DFT results

| Crystal | Case | Theory | Remark | Length of the new Si-F bond in the product [Å] | Length of the new O-H bond in the product [Å] |
|---|---|---|---|---|---|
| amorphous Si2N2O with NH2, OH and NH surface densities of 1.7, 3.4 and 3.4 nm⁻², respectively | etch step (*NH)2(*O)SiF + HF(g) + NH3(g) → (*NH)2SiF2 + *OH + NH3(g) (HF breaking the Si-O back bond, with NH3 as the proton's relay), on the Si atom starting with Si–F (1.59 Å), Si–O (1.64 Å) and Si–N (1.69, 1.71 Å) bonds, rupture of the 1.64 Å bond, 1.18 nm² per cell | r2SCAN+rVV10 | its edge-sharing tetrahedra may be unusually reactive; one patch of a glass that a learned potential made; one site of one small amorphous model; the surface is metastable, as it has a lower form | 1.59 | 0.98 |